Computed values

NaZrS2 in R-3m, (11-20) surface plane, 5.4 Å film
functional: LDA
vacuum work function: 3.83 eV

Sr3CaFe4O12 in P4/mmm, neutral missing oxygen atom (V_O) (site 2 of 3), 40-atom cell, from the pure elements
functional: PBEsol
defect formation enthalpy ΔHf: 2.13 eV

Fe3N2 in Pnma
functional: PBEsol
lowest optical-branch frequency at the BZ center (negative for an imaginary mode): 90.70 1/cm

ZrTiTe3 in P21/m, (010) surface, 5.7 Å film
functional: r2SCAN
mean nearest-neighbor separation: 2.722 Å
separation of the film's two opposite outermost atomic planes: 4.654 Å
min. internuclear distance: 2.582 Å